First-principles data

With PET-OMat-S (machine-learned potential), we obtain for a neutral zirconium vacancy (V_Zr) in AlZr2Sc (space group #123) (32-atom cell, from the pure elements) a formation energy of 1.95 eV.
With GFN1-xTB (tight binding), we obtain for Ge2Si3C3 (space group #38) a density of states within about 0.4 eV of the Fermi level of 0.050 states/eV per atom.
Calculations on the (001) Zn2IrMg2 surface (space group #15) (13.2 Å film) with r²SCAN yield a density of states within about 0.2 eV of the Fermi level of 0.233 states/eV per atom.
With r2SCAN+SOC, we obtain for Al4N2PAs (space group P3m1) a density of states within about 0.4 eV of the Fermi level of 0.032 states/eV per atom.